DFT results

Calculations on MgZnO2 (R-3m) (-1.5% uniaxial strain along [0001]) with rigid-ion Morse (force field) yield an E(ε) − E(0) of 1.836 meV/atom and a uniaxial stress (tension positive) of -4.185 GPa.
Calculations on Co₄HfAl₃ (Im3̄m) with LDA yield an average DOS within approximately ±0.2 eV of the Fermi level of 0.573 states/eV per atom and a max. atomic spin moment ms of 0.000 μB.
With rSCAN, we obtain for ordered Cd₀.₆Zn₀.₂Hg₀.₂Se₀.₂Te₀.₈ (C222) a hole effective mass mh* harmonically averaged over directions of 0.160 m_0.
With PBEsol, we obtain for B2 AlNi (remark: without LO-TO splitting) a highest optical phonon frequency at Γ of 303 cm^-1.
With PBE, we obtain for lautite (CuAsS) (+1% biaxial strain in the (010) plane, other dimensions held) a theoretical band gap of 0.00 eV.
Calculations on TmCo₃Ag₂ (P6/mmm) with PET-OMat-S (machine-learned potential) yield a volume per atom of 16.1 Å³/atom.
Calculations on tetragonal cuprous mercuric iodide with PBE yield a hole effective mass mh* harmonically averaged over directions of 0.444 m_0.
With PET-OMat-S (machine-learned potential), we obtain for Rb6MnO4 (P63mc) (remark: not the ground state) a bulk modulus B0 of 25 GPa.
Calculations on In2Ag4Cl5Br (P3m1) with PBE yield a volume per atom of 32.4 Å³/atom.
Experimentally, Fe (Im-3m) has a bulk modulus of 168 GPa (293 K). Calculations on bcc iron (Im3̄m) with r2SCAN yield a bulk modulus B0 of 182 GPa.
Calculations on SnSi₅C₆ (Cm) (-1.2% biaxial strain in the (001) plane) with GFN1-xTB (tight binding) yield a theoretical minimum direct band gap of 1.929 eV.
With GFN1-xTB (tight binding), we obtain for ordered Ge₀.₂Si₀.₈C (R3m) a lowest zone-center optical phonon frequency (negative if imaginary) of 115.7 cm^-1.